Computed values

Crystal & Space group & Method & Remark & ω_max(Γ) [cm-1] \\
\hline
AgPd2Zr & #194 & optPBE-vdW & without LO-TO splitting & 204 \\
Sr4In6O12S & I-43m & DFT-PBEsol & without LO-TO splitting & 639 \\
CdHgSTe & #160 & optB88-vdW & without LO-TO splitting & 241 \\
CaScAl6 & P4/mmm & PET-OMat-S (machine-learned potential) & without LO-TO splitting & 313 \\